{"compound": "rock-salt lanthanum monotelluride", "method": "PBEsol", "density of states within about 0.2 eV of the Fermi energy [states/eV per atom]": 0.736, "mean Fermi velocity ⟨vF⟩ [10⁵ m/s]": 6.047}
{"compound": "YCd2", "space_group": "P6/mmm", "system": "+4.5% biaxial strain in the (11-20) plane", "method": "LDA", "density of states within about 0.2 eV of the Fermi energy [states/eV per atom]": 0.812, "mean Fermi velocity ⟨vF⟩ [10⁵ m/s]": 4.848}